{"formula": "adsorbate-free Pd (111) facet", "case": "surface Pd atom (bonded to 9 Pd, and to N of the adsorbate; 0.3 Å above the adsorbate-free surface's top heavy atom; one of 3 alike) beside intact adsorbed HfCp(NMe2)3, areal coverage of 0.95 per square nanometer", "xc": "RPBE ΔSCF on r2SCAN+rVV10 geometries", "remark": "its lab check passed, but had no case like this", "core-level Pd 3d5/2 binding energy (from the Fermi level, calibrated to one measured line) [eV]": 335.39, "core-level Pd 3d5/2 binding-energy shift (relative to the substrate's own line) [eV]": 0.30}